1. Al₆FeGe₂ (No. 157), lead at the germanium position, 1 in 12: r2SCAN+SOC (remark: doubtful: the cells may differ in a second way, such as a distortion that only some of them made, so their differences needn't come from the stated change) density of states within about 0.4 eV of the Fermi level 0.252 states/eV per atom
2. Ti₂HfMg₃N₆ (No. 12), (010) slab, 13.8 Å film: optB88-vdW (remark: doubtful: it includes the strain energy of another functional's geometry) surface energy 2.72 J/m2